Computed values

- initially bare, fully dehydroxylated (siloxane-bridged) α-quartz SiO2(0001) after loss of 3.5 O/nm² and uptake of 2 Cl per O lost, 1.44 nm² surface cell: RPBE//r2SCAN+rVV10 (remark: a rebuilt layer, which a real surface needn't reach) modification-induced vacuum level shift, measured against the potential deep inside the slab 0.29 eV
- hydroxylated α-Al2O3(0001) (15.3 nm⁻² bridging OH) with 2.9 nm⁻² adsorbed HCl, 1.37 nm² surface cell: r2SCAN+rVV10 modification-induced vacuum level shift, measured against the potential deep inside the slab 2.63 eV
- initially adsorbate-free anatase TiO2(101) with 5.2 × 10¹⁴ O atoms/cm² replaced, 2 Br for each O, 1.16 nm² surface cell: RPBE//r2SCAN+rVV10 (remark: a rebuilt layer, which a real surface needn't reach) modification-induced vacuum level shift, measured against the potential deep inside the slab 1.09 eV
- Si(110):H (one H atop each top-layer Si atom) at an added H coverage of 1.6 per nm², 1.25 nm² surface cell: HSE06//r2SCAN+rVV10 (remark: a rebuilt layer, which a real surface needn't reach; r2SCAN+rVV10 missed its lab check on level shifts) modification-induced vacuum level shift, measured against the potential deep inside the slab 0.06 eV
- initially bare monoclinic HfO2(-111), after adsorbing 3.1 HBr per nm², 1.31 nm² cell: rev-vdW-DF2//r2SCAN+rVV10 (remark: a rebuilt layer, which a real surface needn't reach) modification-induced vacuum level shift, measured against the potential deep inside the slab 0.37 eV
- MgO(111) (hydroxylated, initial bridging OH: 13.1 nm⁻², HF adsorbed: 8.7 nm⁻²), 0.92 nm² surface cell: RPBE//r2SCAN+rVV10 (remark: a rebuilt layer, which a real surface needn't reach) modification-induced vacuum level shift, measured against the potential deep inside the slab 3.19 eV
- originally bare AlN(10-10) in which 4.3 N per nm² were replaced by 3 Cl apiece, 0.93 nm² surface cell: HSE06//r2SCAN+rVV10 (remark: a rebuilt layer, which a real surface needn't reach) modification-induced vacuum level shift, measured against the potential deep inside the slab 2.13 eV
- Br-adsorbed Ge(100) (θ = 4.7 Br/nm², clean starting surface: p(2×2), buckled dimers), 1.28 nm² surface cell: RPBE//r2SCAN+rVV10 (remark: r2SCAN+rVV10 missed its lab check on level shifts) modification-induced vacuum level shift, measured against the potential deep inside the slab 1.00 eV
- initially bare m-ZrO2(-111) after substitution of 5.3 O/nm² by 2 F per O removed, 1.33 nm² surface cell: r2SCAN+rVV10 modification-induced vacuum level shift, measured against the potential deep inside the slab 1.85 eV
- originally adsorbate-free bixbyite In2O3(111) following oxygen-to-chlorine exchange (1.7 O removed per nm², 2 Cl added per O removed), 1.78 nm² surface cell: rev-vdW-DF2//r2SCAN+rVV10 modification-induced vacuum level shift, measured against the potential deep inside the slab 0.56 eV
- fluorinated ZnO(10-10) (wurtzite, rearranged, with F) following O → 2 F substitution at 2.2 sites/nm², 1.34 nm² surface cell: rev-vdW-DF2//r2SCAN+rVV10 (remark: a rebuilt layer, which a real surface needn't reach) modification-induced vacuum level shift, measured against the potential deep inside the slab 0.12 eV
- (100)-(2×1) Si0.5Ge0.5 with a single H on each dimer atom, after trading 3.3 H per nm² for Cl, 1.23 nm² surface cell: rev-vdW-DF2//r2SCAN+rVV10 (remark: one random arrangement of the alloy; r2SCAN+rVV10 missed its lab check on level shifts) modification-induced vacuum level shift, measured against the potential deep inside the slab 0.62 eV